* P at the Σ3 (112)[1-10] symmetric tilt grain boundary in fcc Ir, most stable site, one solute atom per 0.72 nm²: DFT-r2SCAN shortest P–Ir interatomic distance involving the solute 2.20 Å, q_Bader of the P solute 0.43 e, V_Vor(P solute) 10.8 Å^3
* P substituting for Ir at the metastable form of the coincidence interface of IrAl(110) with O-terminated α-quartz SiO2(0001), most stable site, one solute atom per 1.27 nm², matched at 10:6 surface cells, rotated by 0°, SiO2 strained by 1.4% and -0.6%: DFT-r2SCAN (remark: an idealized interface, with no sites tried inside the SiO2; the partner has distorted; the clean interface may be only metastable; the host has moments that may be an artifact) shortest P–Ir interatomic distance involving the solute 2.42 Å, shortest P–Al interatomic distance involving the solute 2.96 Å, q_Bader of the P solute -0.04 e, V_Vor(P solute) 17.4 Å^3
* P at the coincidence interface of Ir(111) with bcc Ta(110), most stable site, one solute atom per 0.77 nm², matched at 6:5 surface cells, rotated by 19.5°, Ta strained by 0.8% and -1.3%: DFT-r2SCAN (remark: an idealized interface, with no sites tried inside the Ta) shortest P–Ir interatomic distance involving the solute 2.33 Å, shortest P–Ta interatomic distance involving the solute 2.48 Å, q_Bader of the P solute -0.04 e, V_Vor(P solute) 13.3 Å^3